Task: estimate the r²SCAN result for a (100)-oriented orthorhombic Sc₂CuGa₃ surface (Pmm2).
Answer: surface energy γ 1.4 J/m²